crystal, symmetry, method, result
YCoB4, "Pbam, no. 55", r2SCAN, nearest neighbours (B–B) 1.69 Å; nearest neighbours (Co–B) 2.20 Å; nearest neighbours (Y–B) 2.58 Å
Hf2Co2Ir2ZnIn, "P-4m2, no. 115", r2SCAN, nearest neighbours (Co–Zn) 2.69 Å; nearest neighbours (Hf–Co) 2.69 Å; nearest neighbours (Hf–Ir) 2.70 Å; nearest neighbours (Ir–In) 2.75 Å
Sr3Ga3Al2, "Cmcm, no. 63", r2SCAN, nearest neighbours (Ga–Al) 2.72 Å; nearest neighbours (Sr–Ga) 3.23 Å
RbLiCdTe2, "I-4m2, no. 119", r2SCAN+rVV10, nearest neighbours (Cd–Te) 2.85 Å; nearest neighbours (Li–Te) 2.85 Å; nearest neighbours (Rb–Te) 3.85 Å
AgI2Br4, P1, r2SCAN+rVV10, nearest neighbours (Ag–Br) 2.52 Å; nearest neighbours (I–Br) 2.57 Å
NaCuF3 (sodium copper trifluoride), "P21/c, no. 14", r2SCAN+U, nearest neighbours (Cu–F) 1.87 Å; nearest neighbours (Na–F) 2.25 Å
Ti3O5 (trititanium pentoxide), "Cmc21, no. 36", r2SCAN+U, nearest neighbours (Ti–O) 1.83 Å
cubic double perovskite cesium silver indium bromide, -, r2SCAN+rVV10, nearest neighbours (In–Br) 2.69 Å; nearest neighbours (Ag–Br) 2.79 Å; nearest neighbours (Cs–Br) 3.88 Å
TiW2AlC2, "P63/mmc, no. 194", r2SCAN, nearest neighbours (W–C) 2.12 Å; nearest neighbours (Ti–C) 2.15 Å; nearest neighbours (W–Al) 2.79 Å
huntite-type yttrium chromium borate, -, r2SCAN+U, nearest neighbours (B–O) 1.37 Å; nearest neighbours (Cr–O) 1.96 Å; nearest neighbours (Y–O) 2.34 Å
Ti4Sb, "Imma, no. 74", r2SCAN, nearest neighbours (Ti–Ti) 2.66 Å; nearest neighbours (Ti–Sb) 2.79 Å
Ag2P7, "C2/m, no. 12", r2SCAN, nearest neighbours (P–P) 2.17 Å; nearest neighbours (Ag–P) 2.46 Å
ZrNiPdAl, "P63mc, no. 186", r2SCAN, nearest neighbours (Ni–Al) 2.48 Å; nearest neighbours (Pd–Al) 2.55 Å; nearest neighbours (Zr–Pd) 2.78 Å
Pd3Pt4Ge, I4/mmm, r2SCAN, nearest neighbours (Pd–Pt) 2.71 Å; nearest neighbours (Pt–Ge) 2.71 Å
BaGaBi, "P3m1, no. 156", r2SCAN+rVV10, nearest neighbours (Ga–Bi) 2.91 Å; nearest neighbours (Ba–Ga) 3.28 Å
KMgAlCl6, "P-31c, no. 163", r2SCAN+rVV10, nearest neighbours (Al–Cl) 2.33 Å; nearest neighbours (Mg–Cl) 2.49 Å; nearest neighbours (K–Cl) 3.08 Å
SrMg2MoN4, Pmn21, r2SCAN, nearest neighbours (Mo–N) 1.85 Å; nearest neighbours (Mg–N) 2.08 Å; nearest neighbours (Sr–N) 2.47 Å
AgNi3O2F6, P-3m1, r2SCAN+U, nearest neighbours (Ni–O) 1.87 Å; nearest neighbours (Ni–F) 1.97 Å; nearest neighbours (Ag–F) 2.28 Å
FrTbCdSe3, "Cmcm, no. 63", r2SCAN+rVV10, nearest neighbours (Cd–Se) 2.59 Å; nearest neighbours (Tb–Se) 2.91 Å; nearest neighbours (Fr–Se) 3.67 Å
Ba2CuMgNi2F14, "P-1, no. 2", r2SCAN+U, nearest neighbours (Ni–F) 1.75 Å; nearest neighbours (Cu–F) 1.89 Å; nearest neighbours (Mg–F) 2.03 Å; nearest neighbours (Ba–F) 2.60 Å
BaLaPuO6, "P-31c, no. 163", r2SCAN+U, nearest neighbours (Pu–O) 2.00 Å; nearest neighbours (La–O) 2.42 Å; nearest neighbours (Ba–O) 2.72 Å
HfTi2Ru3, "P4/mmm, no. 123", r2SCAN, nearest neighbours (Ti–Ru) 2.67 Å; nearest neighbours (Hf–Ru) 2.76 Å
Zn2InSn2, "P4/mbm, no. 127", r2SCAN, nearest neighbours (Zn–Zn) 2.49 Å; nearest neighbours (Zn–Sn) 2.88 Å; nearest neighbours (Zn–In) 2.92 Å
C20H18Br2O4, "P-1, no. 2", r2SCAN+rVV10, nearest neighbours (C–H) 1.08 Å; nearest neighbours (C–O) 1.22 Å; nearest neighbours (C–C) 1.36 Å; nearest neighbours (C–Br) 2.00 Å
KPbPu2Br8, "P2/m, no. 10", r2SCAN+rVV10, nearest neighbours (Pu–Br) 2.91 Å; nearest neighbours (Pb–Br) 2.99 Å; nearest neighbours (K–Br) 3.16 Å
Rb4FeSe4, "P42/nmc, no. 137", r2SCAN+rVV10, nearest neighbours (Fe–Se) 2.34 Å; nearest neighbours (Rb–Se) 3.47 Å
KMnPuSe3, Cmcm, r2SCAN+rVV10, nearest neighbours (Mn–Se) 2.48 Å; nearest neighbours (Pu–Se) 2.92 Å; nearest neighbours (K–Se) 3.33 Å
Au2InTe4, I41/amd, r2SCAN+rVV10, nearest neighbours (Au–Te) 2.70 Å; nearest neighbours (In–Te) 2.86 Å
BiIn2TeO8, "Cmmm, no. 65", r2SCAN, nearest neighbours (Te–O) 1.94 Å; nearest neighbours (Bi–O) 2.13 Å; nearest neighbours (In–O) 2.14 Å
CoPd2Te4, C2/m, r2SCAN, nearest neighbours (Co–Te) 2.65 Å; nearest neighbours (Pd–Te) 2.72 Å
Sc2PO, R-3m, r2SCAN, nearest neighbours (Sc–O) 2.36 Å; nearest neighbours (Sc–P) 2.54 Å
ReO3Cl, P21/c, r2SCAN+rVV10, nearest neighbours (Re–O) 1.70 Å; nearest neighbours (Re–Cl) 2.22 Å